{"compound": "diffusion of the pair of substitutional As and a vacancy on Si sites along the Σ5 (310)[001] symmetric tilt grain boundary in diamond-cubic Si", "system": "Q = 0", "method": "r²SCAN", "remark": "not checked against measurements", "E_seg vs. the same defect in bulk Si (negative = bound) [eV]": -1.07}